First-principles data

Crystal & Space group & Theory & Remark & Heat of formation [eV atom⁻¹] & observed \\
\hline
RuB2-type osmium diboride & - & vdW-DF-cx & - & -0.21 & - \\
BSb & F-43m & SCAN & - & 0.38 & - \\
mercuric chloride & #62 & PBE+D3 & - & -0.73 & formation enthalpy = -230.1 kJ/mol, or -0.7949 eV/atom (298.15 K) \\
TaPt$_{3}$ & #11 & PET-MAD (a learned potential that was trained on r2SCAN), at its own relaxed structure and not DFT's & - & -0.76 & - \\
monoclinic potassium hexafluoroyttrate & - & r2SCAN+D4 & - & -3.60 & - \\
orthorhombic palladium diselenide & - & optB88-vdW & - & -0.26 & - \\
IrS2 & Pnma & revPBE & - & -0.31 & formation enthalpy = -138 kJ/mol \\
full-Heusler Pd$_{2}$HfIn & - & PET-MAD (a learned potential that was trained on r2SCAN), at its own relaxed structure and not DFT's & - & -0.73 & - \\
helvine (Be$_{3}$Mn$_{4}$Si$_{3}$O$_{12}$S) & - & revPBE+D3 & D3 may have made this false & -2.23 & - \\
CrS & C2/c & vdW-DF3-opt2 & - & -0.57 & formation enthalpy = -155.6 kJ/mol (monoclinic, 298 K) \\
CsNbB$_{2}$O$_{6}$ & #31 & PBE0 & - & -2.62 & - \\
wurtz-stannite AgCd$_{2}$GaS$_{4}$ & - & r2SCAN+D3 & - & -0.71 & - \\
zircon-type terbium vanadate & - & revPBE+D3 & - & -2.94 & - \\
beta-uranium trioxide & - & PBE & - & -2.97 & formation enthalpy = -1220 kJ/mol (β) \\
hexagonal zinc sulfide & - & LDA & - & -0.84 & ZnS (phase not stated): formation enthalpy = -206 kJ/mol, or -1.07 eV/atom (298 K) \\
Cs$_{2}$Cd$_{3}$Te$_{4}$ & #72 & AM05 & - & -0.69 & - \\